Task: estimate the r²SCAN+rVV10 result for the zirconium ruthenium fluoride ZrRuF8 (P2_1/c).
Answer: E_form -2.96 eV atom⁻¹

Task: estimate the r²SCAN+rVV10 result for Rb6NiPd2Cr6Te12 (Fmmm).
Answer: E_form -0.64 eV atom⁻¹